{"compound": "α-cristobalite SiO₂(101) with single silanols (one OH per surface Si) at 4.9 per nm²", "system": "reaction O-MoCl4* + H2O → O-MoCl3(OH)* + HCl (co-reactant's ligand exchange; following O-H* + MoCl5 → O-MoCl4* + HCl; the grafted Mo is bonded to one O of the surface), surface supercell of 1.63 nm²", "method": "r2SCAN+rVV10", "Mo-O distance at the transition state (a bond that the reaction forms) [Å]": 1.94, "H-O distance at the transition state (a bond that the reaction forms) [Å]": 1.00, "H-Cl distance at the transition state (a bond that the reaction forms) [Å]": 1.39, "O-H distance at the transition state (a bond that the reaction breaks, shorter of two) [Å]": 1.46, "O-H distance at the transition state (a bond that the reaction breaks, longer of two) [Å]": 1.61, "Mo-Cl distance at the transition state (a bond that the reaction breaks) [Å]": 3.40}
{"compound": "bare Cu(111) surface", "system": "inhibitor layer of benzenethiol (bound by PhSH → C6H5S* + ½ H2), supercell area of 1.48 nm²", "method": "optB88-vdW//r2SCAN+rVV10", "remark": "r2SCAN+rVV10 missed its lab check on layers' densities and losses", "reaction energy per added molecule (from 4 to 4.7 per nm²) [eV]": -1.05}
{"compound": "CHNH(ads) on HfSi(210) (Si-term., b < c < a)", "method": "rev-vdW-DF2", "shortest bond from adsorbate C to surface Si [Å]": 1.85, "shortest bond from adsorbate C to surface Hf [Å]": 2.35, "shortest bond from adsorbate N to surface Hf [Å]": 2.19, "C-H bond length within the adsorbate [Å]": 1.10, "C-N bond length within the adsorbate [Å]": 1.39, "N-H bond length within the adsorbate [Å]": 1.03}
{"compound": "an isolated pair of neutral Pt and Bi atoms", "system": "lowest electronic state found, classical scattering by the repulsive part of the potential, by centre-of-mass energy", "method": "scalar-relativistic ωB97M-V", "remark": "not checked against measurements", "momentum-transfer cross section (at 100 eV) [Å²]": 6.16, "momentum-transfer cross section (at 300 eV) [Å²]": 4.14, "momentum-transfer cross section (at 1000 eV) [Å²]": 2.44, "momentum-transfer cross section (at 3000 eV) [Å²]": 1.41}
{"compound": "wurtzite aluminum nitride", "space_group": "P6₃mc", "system": "C on the N site neighboring Si on the Al site, most favourable atomic arrangement for each defect charge", "method": "r²SCAN", "remark": "not checked against measurements", "relaxation volume (charge +1, Fermi level at the valence band top) [Å³]": 0.6, "relaxation volume (charge +1, Fermi level at the conduction band bottom) [Å³]": 7.3, "slope of the formation energy with tensile biaxial strain in the (001) plane (charge +1, Fermi level at the valence band top) [meV/%]": 38, "slope of the formation energy with tensile strain under uniaxial stress along [100] (charge +1, Fermi level at the valence band top, minimum over orientations) [meV/%]": 12, "slope of the formation energy with tensile strain under uniaxial stress along [100] (charge +1, Fermi level at the valence band top, maximum over orientations) [meV/%]": 17}
{"compound": "CH2 adsorbed on N/Ti-terminated TiN(100)", "method": "rev-vdW-DF2", "remark": "this method missed its lab check", "formation energy (against CH4(g) and H2(g)) [eV]": 1.90}
{"compound": "reaction Rh(acac)(cod)* → Rh(cod)* + acac* on Rh(111) precovered with 3.8 NH per nm²", "system": "1.57 nm² cell, acac: acetylacetonate, cod: 1,5-cyclooctadiene", "method": "harmonic transition-state theory on RPBE//rev-vdW-DF2", "remark": "DFT didn't follow the whole path; may be too fast, as any rise to the separated fragments isn't counted; the reactant is unbound in this method, so this means little", "log10 of the forward rate constant in s⁻¹ (200 °C)": 9.8, "log10 of the forward rate constant in s⁻¹ (300 °C)": 10.5, "log10 of the forward rate constant in s⁻¹ (400 °C)": 10.9}
{"compound": "orthorhombic La₄C₂Br₅", "space_group": "Immm", "system": "r2SCAN-relaxed structure, a < b < c", "method": "r2SCAN with spin–orbit coupling + Boltzmann transport with a constant mean free path", "remark": "the same calculation in r2SCAN missed its lab check; without dispersion, so weakly bound layers or chains may lie too far apart; a component's sign depends on the scattering that is assumed; may not be converged; so anisotropic that a polycrystal's value can lie far from the mean; numerically unsure, as it hardly conducts in one direction", "ordinary weak-field Hall coefficient at 295 K (negative if electron-like) (field along a) [×10⁻¹⁰ m³/C]": 35.5, "ordinary weak-field Hall coefficient at 295 K (negative if electron-like) (field along b) [×10⁻¹⁰ m³/C]": -29.1, "ordinary weak-field Hall coefficient at 295 K (negative if electron-like) (field along c) [×10⁻¹⁰ m³/C]": -15.5, "ordinary weak-field Hall coefficient at 295 K (negative if electron-like) (averaged over directions) [×10⁻¹⁰ m³/C]": -3.05}
{"compound": "polar orthorhombic (Pca21) ZrO₂ with Sc on 6.25% of the cation sites and compensating vacancies on 1.56% of the O sites", "system": "(001) film with ε_xx = ε_yy = -3% in the film plane, one Zr₃₀Sc₂O₆₃ SQS supercell, homogeneous reversal via space group Pbcm, O atoms traversing the cation planes", "method": "DFT-LDA", "remark": "not checked against measurements", "switching barrier [meV per formula unit]": 99.9, "energy of the reversed state relative to the start, with the dopants left in place [meV per formula unit]": 1.4, "spontaneous polarization (half the charge switched along c) [μC/cm²]": 66.6}
{"compound": "Σ3 (112)[11̄0] symmetric tilt CSL boundary in CsCl-type RuAl with Al substituted by Ti", "system": "most stable solute configuration, Γ = 1/0.87 atoms/nm²", "method": "r²SCAN", "remark": "the host has moments that may be an artifact", "shortest Ti-Ru distance from the solute [Å]": 2.56, "shortest Ti-Al distance from the solute [Å]": 3.01, "Bader charge of the Ti solute [e]": 1.47, "Hirshfeld magnetic moment of the Ti solute [μB]": 0.00, "Voronoi volume of the Ti solute [Å³]": 14.0}
{"compound": "free-standing Hf₀.₅Zr₀.₅O₂ slab (parent phase: monoclinic P21/c, orientation: (010), cation layers: 6)", "system": "alternating planes of hafnium and zirconium, uptake of 2 HF per 27 Å² cell on each face", "method": "r2SCAN+rVV10", "remark": "not checked against measurements", "change from the bulk in the spacing between cation layers 1 and 2 (counted from the surface, mean of both faces) [%]": 0.1, "change from the bulk in the spacing between cation layers 2 and 3 (counted from the surface, mean of both faces) [%]": 0.2, "change from the bulk in the spacing between cation layers 3 and 4 (counted from the surface, mean of both faces) [%]": 0.0}
{"compound": "gas-phase dissociation Sn(CH2Ph)Cl3 → SnCl3 + CH2Ph", "method": "PBE0-D3(BJ)//ωB97X-D3(BJ)", "remark": "not checked against measurements", "bond dissociation energy at 0 K [eV]": 2.30}
{"compound": "an isolated pair of neutral Ne and Ca atoms", "system": "lowest electronic state found, relative to the separate atoms", "method": "scalar-relativistic PBE0", "remark": "not checked against measurements", "interaction energy (0.4 Å apart) [eV]": 943.4, "interaction energy (0.45 Å apart) [eV]": 704.9, "interaction energy (0.5 Å apart) [eV]": 519.7, "interaction energy (0.6 Å apart) [eV]": 288.1, "interaction energy (0.7 Å apart) [eV]": 169.5, "interaction energy (0.8 Å apart) [eV]": 106.6}
{"compound": "a single Bi adatom on monolayer MoS2", "method": "transition-state theory on r2SCAN+rVV10", "remark": "this method missed its lab check on barriers; only a scale, as the barrier is under 3 kT", "rate per path of hopping in the easiest direction (25 °C) [s⁻¹]": 2e+11, "rate per path of hopping in the easiest direction (100 °C) [s⁻¹]": 2.4e+11, "rate per path of hopping in the easiest direction (250 °C) [s⁻¹]": 3e+11, "rate per path of hopping in the easiest direction (400 °C) [s⁻¹]": 3.4e+11}
{"compound": "orthorhombic CaIr₂B₂", "space_group": "Fddd", "system": "r2SCAN-relaxed structure, a < b < c", "method": "HSE", "ballistic conductance per area (across the (111) plane) [×10¹⁵ S/m²]": 0.145}
{"compound": "CH₃CH₂CH_ads on molybdenum (110)", "method": "rev-vdW-DF2", "shortest bond from adsorbate C to surface Mo [Å]": 2.18, "shortest bond from adsorbate H to surface Mo [Å]": 1.99, "longest C-H bond length within the adsorbate [Å]": 1.16, "longest C-C bond length within the adsorbate [Å]": 1.53}